First-principles data

We ran RPBE on GaLiS₂ [R3m, no. 160] and found that its hole conductivity effective mass (directional harmonic mean) is 0.862 mₑ. We ran PBE on F₃Li₂Na [Immm, no. 71] and found that its hole conductivity effective mass (directional harmonic mean) is 2.371 mₑ, its modulus of rigidity (Hill average) is 34.82 GPa and its polycrystalline Young's modulus (Hill) is 86.19 GPa. We ran AM05 on GaInO₃ [Cm, no. 8] (remark: doubtful) and found that its hole conductivity effective mass (directional harmonic mean) is 3.711 mₑ. When C₆Si₅Sn [Cm, no. 8] ((001) in-plane biaxial strain of -3.6%) is calculated with PBEsol, the hole conductivity effective mass (directional harmonic mean) is 0.748 mₑ, the total energy per atom referenced to zero strain is 44.29 meV per atom and the average in-plane stress (σxx + σyy)/2 (tensile > 0) is -18.28 GPa. We ran LDA on F₂HK [I4/mcm, no. 140] (-0.75% [100] uniaxial strain) (remark: doubtful) and found that its hole conductivity effective mass (directional harmonic mean) is 4.461 mₑ. When BaO₆SrZr₂ [P4/mmm, no. 123] ((001) in-plane biaxial strain of -4.5%) is calculated with r2SCAN+rVV10 (remark: doubtful), the hole conductivity effective mass (directional harmonic mean) is 1.202 mₑ. When trigonal As₂Mg₃ is calculated with PBE+D3(BJ), the hole conductivity effective mass (directional harmonic mean) is 0.158 mₑ. When CdHgS₄Zn₂ [P3m1, no. 156] is calculated with PBEsol, the hole conductivity effective mass (directional harmonic mean) is 0.405 mₑ. When Ag₂MgSiTe₄ [I4̄, no. 82] is calculated with PBEsol, the hole conductivity effective mass (directional harmonic mean) is 0.243 mₑ. We ran PBE on CuF₅Li₄ [R3̄m, no. 166] (remark: doubtful) and found that its hole conductivity effective mass (directional harmonic mean) is 5.545 mₑ. We ran WC on a 2D slab of ordered W₀.₅Mo₀.₅O₃ (in-plane uniaxial ε = +2%, ⊥ shortest lattice translation) and found that its hole conductivity effective mass (directional harmonic mean) is 1.284 mₑ. We ran LDA on beta-tridymite SiO2 [P63/mmc] (remark: doubtful) and found that its hole conductivity effective mass (directional harmonic mean) is 1.449 mₑ. We ran vdW-DF on ordered GaP₀.₅As₀.₅ [Cm, no. 8] and found that its hole conductivity effective mass (directional harmonic mean) is 0.126 mₑ. We ran LDA on HfZrCl4F4 [P2] (remark: doubtful) and found that its hole conductivity effective mass (directional harmonic mean) is 1.361 mₑ. We ran LDA on CaO₉Sr₂Ti₃ [Cmmm, no. 65] and found that its hole conductivity effective mass (directional harmonic mean) is 1.093 mₑ. We ran PBE on YSc2In3N6 [C2/m] (+1.5% biaxial strain in the (010) plane) and found that its hole conductivity effective mass (directional harmonic mean) is 0.569 mₑ.